r2SCAN+rVV10 predicts that BaPd2Cd [Pmmn] has a plasma energy along the a direction of 5.31 eV, an intraband plasma frequency for b-axis polarisation of 3.80 eV, an intraband plasma frequency for c-axis polarisation of 2.33 eV and an ωp (maximum over directions) of 5.31 eV.
r2SCAN+rVV10 gives ZrAl2Ge (zirconium aluminum germanide) [I4/mmm] a plasma energy along the a direction of 4.17 eV, an intraband plasma frequency for b-axis polarisation of 4.17 eV, an intraband plasma frequency for c-axis polarisation of 5.18 eV and an ωp (maximum over directions) of 5.18 eV.
r2SCAN+rVV10 gives Ge4SbTe5 (GST-415) [Immm] a plasma energy along the a direction of 4.21 eV, an intraband plasma frequency for b-axis polarisation of 4.29 eV, an intraband plasma frequency for c-axis polarisation of 4.47 eV and an ωp (maximum over directions) of 4.47 eV.
r2SCAN+rVV10 predicts that PdPt4Sb2 [P4/mmm] has a plasma energy along the a direction of 4.68 eV, an intraband plasma frequency for b-axis polarisation of 4.68 eV, an intraband plasma frequency for c-axis polarisation of 5.66 eV and an ωp (maximum over directions) of 5.66 eV.
r2SCAN+rVV10 gives K3BaNb4O12 [Im-3m] a plasma energy along the a direction of 2.89 eV, an intraband plasma frequency for b-axis polarisation of 2.89 eV, an intraband plasma frequency for c-axis polarisation of 2.89 eV and an ωp (maximum over directions) of 2.89 eV.
r2SCAN+rVV10 gives Cs2HgInBr6 (cesium mercury indium bromide) [Fm-3m] a plasma energy along the a direction of 2.63 eV, an intraband plasma frequency for b-axis polarisation of 2.63 eV, an intraband plasma frequency for c-axis polarisation of 2.63 eV and an ωp (maximum over directions) of 2.63 eV.
r2SCAN+rVV10 gives C15 HfW2 [Fd-3m] a plasma energy along the a direction of 4.71 eV, an intraband plasma frequency for b-axis polarisation of 4.71 eV, an intraband plasma frequency for c-axis polarisation of 4.71 eV and an ωp (maximum over directions) of 4.71 eV.
DFT-r2SCAN gives BaSrZrNbO6 [P4mm] a plasma energy along the a direction of 3.24 eV, an intraband plasma frequency for b-axis polarisation of 3.24 eV and an intraband plasma frequency for c-axis polarisation of 0.35 eV.
r2SCAN+rVV10 predicts that Ag2Au3 [P4/m] has a plasma energy along the a direction of 7.82 eV, an intraband plasma frequency for b-axis polarisation of 7.82 eV, an intraband plasma frequency for c-axis polarisation of 7.72 eV and an ωp (maximum over directions) of 7.82 eV.
r2SCAN+rVV10 gives GeSbTe3 [R3m] a plasma energy along the a direction of 4.28 eV, an intraband plasma frequency for b-axis polarisation of 4.28 eV, an intraband plasma frequency for c-axis polarisation of 3.18 eV and an ωp (maximum over directions) of 4.28 eV.
r2SCAN+rVV10 predicts that intermetallic Sr2Pd [C2/m] has a plasma energy along the a direction of 2.70 eV, an intraband plasma frequency for b-axis polarisation of 2.48 eV, an intraband plasma frequency for c-axis polarisation of 2.30 eV and an ωp (maximum over directions) of 2.87 eV.
r2SCAN+rVV10 predicts that PdPtTe (palladium platinum telluride) [P4/nmm] has a plasma energy along the a direction of 4.46 eV, an intraband plasma frequency for b-axis polarisation of 4.46 eV, an intraband plasma frequency for c-axis polarisation of 4.44 eV and an ωp (maximum over directions) of 4.46 eV.
r2SCAN+rVV10 predicts that ZnIn5S8 (zinc indium sulfide) [F-43m] has a plasma energy along the a direction of 2.95 eV, an intraband plasma frequency for b-axis polarisation of 2.95 eV, an intraband plasma frequency for c-axis polarisation of 2.95 eV and an ωp (maximum over directions) of 2.95 eV.
r2SCAN+rVV10 predicts that GaSnBi [I4mm] has a plasma energy along the a direction of 9.78 eV, an intraband plasma frequency for b-axis polarisation of 9.78 eV, an intraband plasma frequency for c-axis polarisation of 7.19 eV and an ωp (maximum over directions) of 9.78 eV.
r2SCAN+rVV10 gives RbNbSe3 (rubidium niobium selenide) [Cmc21] a plasma energy along the a direction of 0.39 eV, an intraband plasma frequency for b-axis polarisation of 0.39 eV, an intraband plasma frequency for c-axis polarisation of 0.60 eV and an ωp (maximum over directions) of 0.60 eV.
r2SCAN+rVV10 predicts that Sb4AsTe7 [P-3m1] has a plasma energy along the a direction of 2.39 eV, an intraband plasma frequency for b-axis polarisation of 2.39 eV, an intraband plasma frequency for c-axis polarisation of 1.45 eV and an ωp (maximum over directions) of 2.39 eV.
r2SCAN+rVV10 gives TlSn2Te3 (thallium tin telluride) [Immm] a plasma energy along the a direction of 3.35 eV, an intraband plasma frequency for b-axis polarisation of 5.27 eV, an intraband plasma frequency for c-axis polarisation of 3.50 eV and an ωp (maximum over directions) of 5.27 eV.
r2SCAN+rVV10 predicts that intermetallic CsPt2Bi2 [I4/mmm] has a plasma energy along the a direction of 5.31 eV, an intraband plasma frequency for b-axis polarisation of 5.31 eV, an intraband plasma frequency for c-axis polarisation of 1.15 eV and an ωp (maximum over directions) of 5.31 eV.
r2SCAN+rVV10 gives AlB2-type magnesium diboride a plasma energy along the a direction of 7.32 eV, an intraband plasma frequency for b-axis polarisation of 7.32 eV, an intraband plasma frequency for c-axis polarisation of 6.79 eV and an ωp (maximum over directions) of 7.32 eV.
r2SCAN+rVV10 predicts that CoAl6Ge2 (cobalt aluminum germanide) [P-62m] has a plasma energy along the a direction of 3.80 eV, an intraband plasma frequency for b-axis polarisation of 3.80 eV, an intraband plasma frequency for c-axis polarisation of 6.64 eV and an ωp (maximum over directions) of 6.64 eV.
r2SCAN+rVV10 gives MgAu2 [Cmcm] a plasma energy along the a direction of 7.37 eV, an intraband plasma frequency for b-axis polarisation of 6.57 eV, an intraband plasma frequency for c-axis polarisation of 6.94 eV and an ωp (maximum over directions) of 7.37 eV.
r2SCAN+rVV10 predicts that NbPd2Te3 (niobium palladium telluride) [P21/m] has a plasma energy along the a direction of 1.57 eV, an intraband plasma frequency for b-axis polarisation of 3.22 eV, an intraband plasma frequency for c-axis polarisation of 1.36 eV and an ωp (maximum over directions) of 3.22 eV.